Computed values

When NH3 adsorbate on OCH3-modified α-cristobalite SiO2(101) (OCH3: 4.9 nm⁻²) (coverage 0.61 per nm², reacted: split into CH5N (with CH3 from the surface, unbound) and H (on O), 1 N-H bond opened) is calculated with r²SCAN+rVV10 (remark: not checked against measurements; other products may be lower), the reactive adsorption energy from the gas (negative if exothermic) is -0.89 eV.
We ran rev-vdW-DF2 on adsorbed HCl on bare Cu(110) (coverage 0.93 per nm², reacted: split into Cl (on Cu) and H (on Cu), 1 Cl-H bond opened) (remark: the same calculation in r2SCAN+rVV10 missed its lab check; other products may be lower) and found that its reactive adsorption energy from the gas (negative if exothermic) is -1.55 eV.
We ran HSE06-D3//r²SCAN+rVV10 on HBr on pristine cubic (bixbyite) In2O3(111) (coverage 0.56 per nm², reacted: split into Br (on In) and H (on O), 1 Br-H bond opened) (remark: not checked against measurements; other products may be lower) and found that its reactive adsorption energy from the gas (negative if exothermic) is -3.10 eV.
When SiCl4 adsorbate on a clean TiO2(001) substrate (anatase phase) (coverage 0.78 per nm², reacted: split into SiCl3 (on O and Ti) and Cl (on Ti), 1 Si-Cl bond opened) is calculated with r²SCAN+rVV10 (remark: not checked against measurements; the real surface's reconstruction is left out; other products may be lower), the reactive adsorption energy from the gas (negative if exothermic) is -2.78 eV.
When SO2 on mono-H-terminated Si(100)-(2×1), both dimer atoms carrying one H each (coverage 0.85 per nm², reacted: 1 of its O on 1 Si, its S on 1 Si, inserted into a surface bond, and in the surface 1 Si-Si bond opened) is calculated with rev-vdW-DF2//r²SCAN+rVV10 (remark: not checked against measurements; other products may be lower), the reactive adsorption energy from the gas (negative if exothermic) is -0.77 eV.
We ran rev-vdW-DF2 on MeSO3H adsorbed on TiN(111), with a full layer of O in the places of the next N (coverage 1.08 per nm², reacted: split into CH3SO3 (on Ti) and H (on O), 1 O-H bond opened) (remark: not checked against measurements; an idealized termination; other products may be lower) and found that its reactive adsorption energy from the gas (negative if exothermic) is -1.41 eV.
We ran r²SCAN+rVV10 on GaMe3 adsorbed on bare C54-TiSi2(001) (coverage 0.64 per nm², reacted: split into GaC2H6 (on Si and Ti) and CH3 (on Si and Ti), 1 Ga-C bond opened) (remark: not checked against measurements; the thin slab distorts; the surface is metastable, as it has a lower form; other products may be lower) and found that its reactive adsorption energy from the gas (negative if exothermic) is -2.31 eV.
When SiHCl3 adsorbed on the clean, buckled-dimer Ge(100)-p(2×2) surface (coverage 0.78 per nm², reacted: split into SiHCl2 (on Ge) and Cl (on Ge), 1 Si-Cl bond opened) is calculated with rev-vdW-DF2//r²SCAN+rVV10 (remark: the same calculation in r2SCAN+rVV10 missed its lab check; other products may be lower), the reactive adsorption energy from the gas (negative if exothermic) is -1.37 eV.
We ran RPBE-D3//r²SCAN+rVV10 on the CF3COOH/Cu2O(111) adsorption system with a bare substrate (coverage 0.81 per nm², reacted: split into C2O2F3 (on Cu) and H (on O), 1 O-H bond opened) (remark: not checked against measurements; other products may be lower) and found that its reactive adsorption energy from the gas (negative if exothermic) is -1.48 eV.
We ran ωB97M-V//r²SCAN+rVV10 on SiMe3(NHSiMe3) adsorbed on bare monoclinic HfO2(-111) (coverage 0.76 per nm², reacted: split into SiC3H9 (on O) and SiC3H10N (on Hf), 1 Si-N bond opened) (remark: not checked against measurements; other products may be lower) and found that its reactive adsorption energy from the gas (negative if exothermic) is -2.57 eV.
When fluorinated wz-ZnO(10-10) (11.9 F/nm²) with adsorbed MoO2Cl2 (coverage 0.75 per nm², reacted: split into MoO2Cl (on F, O and Zn) and Cl (on Zn), 1 Mo-Cl bond opened) is calculated with ωB97M-V//r²SCAN+rVV10 (remark: not checked against measurements; the surface is metastable, as it has a lower form; other products may be lower), the reactive adsorption energy from the gas (negative if exothermic) is -1.71 eV.
We ran rev-vdW-DF2//r²SCAN+rVV10 on acetylacetone (enol) adsorbed on bare monoclinic ZrO2(-111) (coverage 0.75 per nm², reacted: split into C5H7O2 (on Zr) and H (on O), 1 O-H bond opened) (remark: other products may be lower) and found that its reactive adsorption energy from the gas (negative if exothermic) is -2.28 eV.
When adsorbed SiH2I2 on bare Co(0001) (coverage 1.19 per nm², reacted: split into SiH (on Co), H (on Co) and 2 × I (on Co), 1 Si-H and 2 I-Si bonds opened) is calculated with rev-vdW-DF2 (remark: the same calculation in r2SCAN+rVV10 missed its lab check; other products may be lower), the reactive adsorption energy from the gas (negative if exothermic) is -4.19 eV.
When Sn(NMe2)4 adsorbed on bare AlN(10-10) (coverage 0.59 per nm², reacted: split into SnC4H12N2 (on Al and N), C2H6N (on Al and N) and C2H6N (on Al), 2 Sn-N and 1 C-H bonds opened and 1 N-H bond formed) is calculated with HSE06-D3//r²SCAN+rVV10 (remark: not checked against measurements; other products may be lower), the reactive adsorption energy from the gas (negative if exothermic) is -6.93 eV.
We ran ωB97M-V//r²SCAN+rVV10 on MeOH adsorbed on bare bixbyite Y2O3(111) (coverage 0.52 per nm², reacted: split into CH3O (on Y) and H (on O), 1 O-H bond opened) (remark: other products may be lower) and found that its reactive adsorption energy from the gas (negative if exothermic) is -2.57 eV.
We ran r²SCAN+rVV10 on Cl2 on the bare CoSi2(111) surface, terminated by a complete Si-Co-Si trilayer (coverage 0.91 per nm², reacted: split into 2 × Cl (on Co and Si), 1 Cl-Cl bond opened) (remark: not checked against measurements) and found that its reactive adsorption energy from the gas (negative if exothermic) is -4.30 eV.